Simulation summary

crystal & case & method & remark & log10 of the equilibrium fractional coverage by the intact molecule, ignoring reactions (250 °C) \\
\hline
non-crystalline SiO2 with 4.1 surface OH groups per square nanometer & triethylaluminium adsorbed on a full inhibitor layer of (dimethylamino)trimethylsilane (bound by SiMe3(NMe2) + H* → SiC3H9* + C2H7N; 2.8 per nm²), less one molecule per cell,, surface cell area 1.45 nm², p = 10 Pa & transition-state theory on HSE06-D3(BJ)//r²SCAN+rVV10 & not checked against measurements; one patch of a glass that a learned potential made; the slab has a lower form; with estimated vibrations & -5.3 \\
bare Ru(0001) & pentakis(dimethylamido)tantalum adsorbed on a full inhibitor layer of acetic acid (bound by AcOH → C2H3O2* + ½ H2; 7.6 per nm²), less one molecule per cell,, 1.57 nm² cell, gas at 10 Pa & transition-state theory on r²SCAN+rVV10 & not checked against measurements; with estimated vibrations & -10.7 \\